Simulation summary

When the (100) surface of Ru2HfSi (Fm-3m) (ending in half a plane of Ru over HfSi) is calculated with r²SCAN, the azimuthally averaged tensile surface stress is 4.2 N/m.

We ran r²SCAN with HSE06 band edges on Sn at the In position (Sn_In) in ScInS2 (R-3m) and found that its ε(+/3−) − Ev is 0.55 eV and its Ec − ε(+/3−) is 0.28 eV.

When the (10-1) surface of Cs6GaSb3 (P21/m) (ending in Cs over Cs and Ga, from the bulk band edges) is calculated with HSE, the ionisation energy is 2.48 eV.

We ran HSE on the (20-1) facet of Si2Te3S (Cm) (terminated by Te over Te and 2 Si, from the bulk band edges) and found that its ionisation energy is 5.43 eV.

When the Al–Mg complex (Al_Ti–Mg_Ti) in anatase titanium(IV) oxide (I4_1/amd) is calculated with HSE (remark: the host may rearrange around Al_Ti–Mg_Ti(0)), the metastable ε(0/−) − Ev is 1.70 eV and the metastable Ec − ε(0/−) is 1.95 eV.

When the (001) facet of BeCdSi2P4 (I-4) (terminated by a half layer of P over CdSi and, on the other side, terminated by a half layer of P over BeSi) is calculated with r²SCAN, the average surface energy is 1.21 J/m^2, the E − E_VBM of occupied surface states is 0.42 eV, the empty surface state depth below EC is 0.80 eV and the average isotropic surface stress (positive = tensile) is 1.4 N/m.

When Si on the P site (Si_P) in cadmium silicon diphosphide chalcopyrite is calculated with HSE, the zero-phonon line (ZPL) for electron capture at q = 0 is 1.21 eV, the reorganisation energy λ for electron capture by a centre of charge 0 is 0.24 eV, the avg. phonon energy (e⁻ capture at q = 0) is 35 meV, the HR factor S, lower limit (e⁻ capture, charge state 0) is 6.8, the classical electron capture barrier for charge state 0 is 1.01 eV and the emission peak energy for radiative electron capture in charge state 0 is 0.98 eV.

We ran r²SCAN with HSE06 band edges on Fe at the Na position (Fe_Na) in NaPbB5O9 (P2_1/c) (remark: further charges may be stable) and found that its ε(2+/+) − Ev is 1.58 eV, its Ec − ε(2+/+) is 4.36 eV, its ε(+/0) − Ev is 3.96 eV, its Ec − ε(+/0) is 1.99 eV, its ε(0/2−) − Ev is 5.14 eV and its Ec − ε(0/2−) is 0.81 eV.

We ran DD-RSH-CAM on a vacant N site (Va_N) in Ga27As26N (P1) and found that its ε(+/−) − Ev is 0.74 eV and its Ec − ε(+/−) is 0.44 eV.

When O at the Sb position (O_Sb) in KSb (P2_1/c) (4e site (0.32, 0.6, 0.29)) is calculated with r²SCAN+rVV10 with HSE06 band edges, the unpaired electron count at charge +1 is 0.00, the unpaired electron count at charge 0 is 1 and the unpaired electron count at charge -1 is 0.00.

When interstitial S in Ca2SiS4 (Pnma) is calculated with r²SCAN with HSE06 band edges, the FWHM at 300 K of the luminescence from hole capture by a centre of charge -2 is 0.47 eV.

When a randomly mixed alloy of LuNb0.5Ta0.5O4 (C2/c) is calculated with r²SCAN, the mean atomic volume is 11.8 Å³ per atom.

We ran r²SCAN with HSE06 band edges on Cl on O's site in Lu3B5O12 (Pmna) (site 4h at 0 0.24 0.07, in the growth that favours it most) and found that its energy of defect formation with the Fermi level at the gap centre is 2.46 eV.

When a randomly mixed alloy of Au0.746Rh0.254 (Fm-3m) is calculated with r²SCAN, the ΔEf is 0.11 eV atom⁻¹.

We ran r²SCAN on the (100) surface of Cu2ZnSiSe2S2 (C2) (ending in half a plane of Cu over SeS) and found that its surface formation energy is 0.43 J/m^2.

We ran r²SCAN on a dilute B solute on C's site in Ta2GaC MAX phase (P63/mmc) and found that its dissolution enthalpy under solute-saturated conditions is 0.12 eV and its solute misfit volume is 4.2 Å³ per solute atom.